Calculated properties

## Ni2Si(001) on a monoclinic HfZrO4(001) [ferroelectric hafnia (100)] substrate, fit 4
r²SCAN+rVV10 results
remark: this method failed a lab check: work of separation
interface separation energy: 1.44 J m⁻²

## Fm-3m Ag(111) on P-3m1 Sm2O2S(0001)
r²SCAN+rVV10 with HSE06 band edges results
remark: this method failed a lab check: a barrier's change between two metals on one substrate; 4f levels left out
electron Schottky barrier: 1.46 eV
hole Schottky barrier: 2.48 eV

## F-43m BP(110) on P-3m1 SrMg2As2(10-11)
r²SCAN+rVV10 with HSE06 band edges results
valence band lineup (BP measured from SrMg2As2): -0.940 eV
conduction band lineup (BP measured from SrMg2As2): -0.848 eV

## ordered CdTe0.75Se0.25 in Pmm2
r²SCAN+rVV10 results
computed bandgap energy: 0.98 eV

## HoAs(100) on a TiC(100) substrate
r²SCAN+rVV10 results
interface separation energy: 1.09 J m⁻²
minimum distance across the interface d_min: 2.02 Å
Φ(HoAs) − Φ(TiC): -0.493 eV

## hexagonal BN(0001) on a ScNiSb(110) substrate, fit 2
r²SCAN+rVV10 results
interface separation energy: 0.361 J m⁻²
minimum distance across the interface d_min: 3.31 Å
interface dipole Δ: -0.676 eV

## cubic NbN(100) on a t-HfO2(001) substrate
r²SCAN+rVV10 results
minimum distance across the interface d_min: 2.12 Å
interface dipole Δ: -1.44 eV

## BaGeF6(01-12)/Li2CN2(101) heterointerface
r²SCAN+rVV10 with HSE06 band edges results
valence band lineup (BaGeF6 measured from Li2CN2): -5.17 eV
conduction band lineup (BaGeF6 measured from Li2CN2): -1.53 eV

## Cu(100) on a PtS2(0001) substrate
r²SCAN+rVV10 results
remark: this method failed a lab check: work of separation
interface separation energy: 1.40 J m⁻²

## WN(0001) on a TaRu(110) substrate, fit 3
r²SCAN+rVV10 results
interface separation energy: 6.27 J m⁻²
minimum distance across the interface d_min: 2.45 Å
Φ(WN) − Φ(TaRu): 0.515 eV

## Pnma ScAlO3(001) on P42/nmc HfO2(100)
r²SCAN+rVV10 with HSE06 band edges results
valence band lineup (ScAlO3 measured from HfO2): 0.371 eV
conduction band lineup (ScAlO3 measured from HfO2): 0.602 eV

## VTc(110) on a BiGaO3(001) substrate
r²SCAN+rVV10 results
remark: this method failed a lab check: work of separation
interface separation energy: 2.40 J m⁻²

## LaYO3(110)/LiNbO2(0001) heterointerface
r²SCAN+rVV10 with HSE06 band edges results
valence band lineup (LaYO3 measured from LiNbO2): -3.08 eV
conduction band lineup (LaYO3 measured from LiNbO2): 0.918 eV

## CrB(010) on a Te2SO7(010) substrate, fit 2
r²SCAN+rVV10 results
minimum distance across the interface d_min: 1.93 Å
interface dipole Δ: -4.10 eV

## Pbcn Mo2C(010) on Pm-3m CsCl(110)
r²SCAN+rVV10 with HSE06 band edges results
remark: this method failed a lab check: a barrier's change between two metals on one substrate
electron Schottky barrier: 1.70 eV
hole Schottky barrier: 4.89 eV

## Ru(0001) on a Ca3PN(100) substrate, fit 3
r²SCAN+rVV10 results
remark: this method failed a lab check: work of separation
interface separation energy: 2.02 J m⁻²